BaCO3 (R3m) / at 0 K, r2SCAN / max. clamped EO coefficient rij 2.97 pm/V / max. n³r^S 15.2 pm/V / maximum clamped electro-optic figure of merit n³r/ε (ε along the field) 1.83 pm/V
CaGeB2O6 (R-3) / at 0 K, the Pockels tensor / max. clamped EO coefficient rij 0.00 pm/V / maximum clamped n³r/ε (ε along the applied field) 0.00 pm/V / n³r^S in the optimum orientation 0.0 pm/V
KHgAsO4 (Fdd2) / at 0 K, r2SCAN / max. clamped EO coefficient rij 6.35 pm/V / maximum clamped n³r/ε (ε along the applied field) 3.82 pm/V / n³r^S in the optimum orientation 46.8 pm/V
defect chalcopyrite Ga2CdTe4 (I-4) / at 0 K, r2SCAN+rVV10 / max. clamped EO coefficient rij 6.41 pm/V / n³r^S in the optimum orientation 165.1 pm/V / maximum clamped n³r/ε (ε along the applied field) 14.47 pm/V